gas-phase formation of Ti(CH3S)Cl3 and HCl from TiCl4 and CH3SH by protonolysis by transition-state theory with Eckart tunneling on PBE0-D3(BJ)//ωB97X-D3(BJ) (remark: the same calculation in ωB97M-V missed its lab check on rates) → log10 of the high-pressure-limit rate constant (cm³ molecule⁻¹ s⁻¹) at 100 °C -22.2, log10 of the high-pressure-limit rate constant (cm³ molecule⁻¹ s⁻¹) at 200 °C -20.4, log10 of the high-pressure-limit rate constant (cm³ molecule⁻¹ s⁻¹) at 300 °C -19.2, log10 of the high-pressure-limit rate constant (cm³ molecule⁻¹ s⁻¹) at 400 °C -18.3
hydroxylated m-ZrO2(-111) surface bearing 2.3 terminal and 2.3 bridging OH plus 2.3 H2O per nm², reaction O-H* + InMe3 → O-InMe2* + CH4 (first ligand exchange), 1.33 nm² surface cell by r2SCAN+rVV10 → In-O bond length of the newly formed bond in the product 2.14 Å
step HCOOH* → HCOO* + H* on p-cymene-precovered Ru(10-15) (0.6 p-cymene/nm²), 1.69 nm² cell, cymene: p-cymene by r2SCAN+rVV10//rev-vdW-DF2 (remark: the same calculation in rev-vdW-DF2 missed its lab check on clean surfaces' barriers; the search may have missed a lower arrangement of the layer) → reverse activation barrier from the separately adsorbed products 1.84 eV
amorphous Ga-Zn oxide (Ga:Zn = 1:2), O atom (bonded to 2 Ga and 1 Zn; 2.92 Å from the defect) at interstitial H (charge -1; as H on metal; nearest metals Zn at 1.6 Å, Zn at 1.7 Å, Ga at 2.5 Å, Zn at 2.9 Å and Zn at 2.9 Å) by HSE06 on r2SCAN geometries (remark: such values missed their lab check; a learned potential made the glass; usually not the lowest form at this charge; includes a lasting rearrangement of the glass) → oxygen-17 quadrupolar coupling C_Q 5.58 MHz
freestanding corundum-type Al2O3 (α phase, R-3c) nanosheet with (11-20) faces and a thickness of 6 cation layers, 4.8 × 4.8 × 13.0 Å cell setting, each surface with 1 × (2 N in place of 3 O) per 36 Å² cell by r2SCAN+rVV10 (remark: not checked against measurements) → mean cation q_Bader (cation layer 1 from the surface, two-face average) 2.45 e, mean cation q_Bader (cation layer 2 from the surface, two-face average) 2.51 e, mean cation q_Bader (cation layer 3 from the surface, two-face average) 2.52 e
amorphous Si3N4 with 4.3 NH2 and 4.3 NH per nm², etch step (*N)3Si(NH2) + HCl(g) → (*N)3SiCl + NH3(g) (HCl replacing NH2), at the Si that starts bonded to N at 1.73, N at 1.73, N at 1.79 and N at 1.79 Å, whose 1.73 Å bond breaks, 1.16 nm² cell by r2SCAN+rVV10 (remark: a proton is already shared or passed in the adsorbed state; one patch of a glass that a learned potential made; one site of one small amorphous model; the surface is metastable, as it has a lower form) → ZPE correction to the reactant adsorption energy 0.15 eV
the gas-phase dissociation CuCl(thf) → CuCl + THF, thf: tetrahydrofuran by CCSD(T)//ωB97X-D3(BJ) (remark: not checked against measurements) → BDE at 0 K 1.68 eV
OH-terminated amorphous SiO2 (4.1 OH/nm²), reaction O-H* + SiMe3(NMe2) → O-SiMe3* + HNMe2 (first ligand exchange), 1.45 nm² surface cell by RPBE//r2SCAN+rVV10 (remark: r2SCAN+rVV10 missed its lab check on barriers; a barrierless path may exist; a higher saddle may lie on the way; one patch of a glass that a learned potential made; the saddle covers only a later part of the step) → forward barrier, highest climb from a minimum to a saddle point 0.89 eV